First-principles data

Compound, Space group, Theory, Average imaginary part of the interband relative permittivity (800–2500 nm)
intermetallic Y3Ag4Sn4, Immm, DFT-r2SCAN, 20